Simulation summary

WC predicts that Bi2GaInO6 [P-6m2, #187] (P = 1.5 GPa) has a reciprocal of the direction-averaged inverse hole effective mass of 1.338 m0.
RPBE predicts that β-Li2O4S ([010] axis strained uniaxially by -3%) has a strain energy per atom of 1.885 meV/atom and a σ (uniaxial, tension positive) of -1.530 GPa.
PBEsol predicts that LaYAl2O6 [I-42m] has a reciprocal of the direction-averaged inverse hole effective mass of 1.111 m0.
GFN1-xTB (tight binding) predicts that alpha-N4Si3 ([0001] axis strained uniaxially by -1.2%) (remark: doubtful) has a reciprocal of the direction-averaged inverse hole effective mass of 2.596 m0.
PBE gives AlGa2Sb3 [Imm2, #44] ([100] axis strained uniaxially by +3%) (remark: doubtful) a strain energy per atom of 5.722 meV/atom.
GLLB-SC predicts that h-BN [P63/mmc] (remark: doubtful) has a reciprocal of the direction-averaged inverse hole effective mass of 1.276 m0.
rSCAN predicts that Ba3HfTi2O9 [Amm2] (+2% uniaxial strain along [001]) has a m_e* of 1.00 m0.
Measurements on NiPt (disordered, Fm-3m) find a saturation moment per atom of 0.25 μB (disordered, vibrating sample magnetometer). PBEsol gives NiPt [P-3m1, #164] a net magnetic moment μ of 0.50 μB per atom.
CHGNet 0.3.0 (machine-learned potential) gives Cd2HgMg2Te6Zn [C2, #5] (+0.5% (100) biaxial strain) a strain energy per atom of 0.061 meV/atom and a mean in-plane stress σ_∥ (positive = tensile) of 0.047 GPa.
LDA gives C6CdCs2FeN6 [Fm-3m, #225] a theoretical smallest direct gap of 4.404 eV.
PBEsol gives C3GePb4 [Amm2, #38] ([001] axis strained uniaxially by +1%) a volume of 21.6 Å^3/atom.
PBEsol predicts that HfO6Sr2Ti [I4/m, #87] (+2.4% biaxial (110) strain at constant perpendicular cell length) has a mean in-plane stress σ_∥ (positive = tensile) of 9.318 GPa.